Computed values

YScN$_{2}$ in C2/m, (010)-oriented surface, thickness t = 5.0 Å by PBEsol → average nearest-neighbour interatomic distance 2.152 Å, z$_{max}$ − z$_{min}$ of the slab's atomic positions 3.268 Å, min. internuclear distance 2.024 Å
NiAs-type ZrTe in P63/mmc, (10-10) surface, 6.4 Å film by PBEsol → average nearest-neighbour interatomic distance 2.884 Å, z$_{max}$ − z$_{min}$ of the slab's atomic positions 5.486 Å, min. internuclear distance 2.875 Å
hcp Mn, (0001)-oriented surface, thickness t = 4.0 Å by PBE (remark: doubtful) → average nearest-neighbour interatomic distance 2.313 Å, z$_{max}$ − z$_{min}$ of the slab's atomic positions 1.816 Å, min. internuclear distance 2.313 Å
Sb$_{2}$Te$_{3}$ in Pnma, nanosheet, 1-layer-thick film by PBE+D3(BJ) → average nearest-neighbour interatomic distance 2.920 Å, thickness d from the bottommost to the topmost atom 6.589 Å, unit-cell edge length a 4.237 Å, lattice parameter b 10.35 Å
RuRh in C2/m, (001)-oriented surface, thickness t = 9.2 Å by PBE → average nearest-neighbour interatomic distance 2.625 Å, z$_{max}$ − z$_{min}$ of the slab's atomic positions 7.896 Å, min. internuclear distance 2.598 Å
PdSeS in Pca21, (100) surface, 11.6 Å film by PBEsol → average nearest-neighbour interatomic distance 2.272 Å, z$_{max}$ − z$_{min}$ of the slab's atomic positions 10.30 Å, min. internuclear distance 2.225 Å
Hf$_{2}$Au in I4/mmm, (001)-oriented surface, thickness t = 11.6 Å by PBEsol → average nearest-neighbour interatomic distance 2.916 Å, z$_{max}$ − z$_{min}$ of the slab's atomic positions 9.355 Å, min. internuclear distance 2.916 Å
InAl$_{2}$P$_{2}$As in P3m1, (11-20)-oriented surface, thickness t = 4.0 Å by PBEsol → average nearest-neighbour interatomic distance 2.359 Å, z$_{max}$ − z$_{min}$ of the slab's atomic positions 2.629 Å, min. internuclear distance 2.300 Å